With PBEsol, we obtain for a neutral O vacancy in LiTi2O4 (space group I41/amd) (28-atom cell, from the pure elements) a formation energy of 6.07 eV.
Calculations on substitutional Si on the Ge site (SiGe) (site 1 of 2) in Ni3Zn3Ge2 (space group Pmm2) (25% Si-doped) with LDA yield a density of states within about 0.4 eV of the Fermi level of 0.409 states/eV per atom.
Calculations on ordered Cd0.4Hg0.6Te (space group R3m) with PBEsol yield a formation energy of -0.23 eV per atom.
With PBEsol, we obtain for Si2C (0 0 1) (space group Fd-3m) (6.1 Å thick) a mean distance to the nearest neighbour of 1.980 Å, a distance between the film's outermost nuclei of 3.968 Å and a shortest distance between two atoms of 1.974 Å.
With AM05, we obtain for a neutral Ga vacancy (site 2 of 3) in Ga5Al2Sb7 (space group Imm2) (28-atom cell, from the pure elements) (remark: doubtful: it includes the strain energy of another functional's geometry) a formation energy of 2.09 eV.
Calculations on AuCuSnBi (11-20) (space group P3m1) (6.7 Å thick) with PBE yield a density of states within about 0.2 eV of the Fermi level of 0.521 states/eV per atom.
With PBE, we obtain for neutral antisite P on the In sublattice (PIn) (next to 4 P) in ordered InP0.5Sb0.5 (space group P-4m2) (32-atom supercell, referenced to the pure elements) (remark: doubtful: it includes the strain energy of another functional's geometry) a formation energy of 1.67 eV.
With LDA, we obtain for substitutional Sb on the Cd site (SbCd) in defect chalcopyrite CdAl2Te4 (1/5 substitution) a net spin moment of the cell of 0.976 μB and a largest spin moment on one atom of 0.173 μB.